Computed values

HSEsol gives the lithium magnesium yttrium sulfide Li₂MgY₃S₆ (C2/m, no. 12) (+0.75% shear deformation between [001] and [010]) an average DOS within approximately ±0.4 eV of the Fermi level of 0.205 states/eV per atom.
r2SCAN+SOC gives intermetallic Ir₂Pb (Pnma, no. 62) an average DOS within approximately ±0.4 eV of the Fermi level of 0.676 states/eV per atom.
BEEF-vdW predicts that intermetallic MgV₃Fe₈ (R3m, no. 160) (remark: doubtful) has an average DOS within approximately ±0.4 eV of the Fermi level of 1.068 states/eV per atom, a spin polarization near the Fermi level of -19.97 % and a maximum site-projected spin moment of 2.042 μ_B.
rev-vdW-DF2 gives Nb₂S₇SeSn₂ (P3m1, no. 156) an average DOS within approximately ±0.4 eV of the Fermi level of 0.527 states/eV per atom.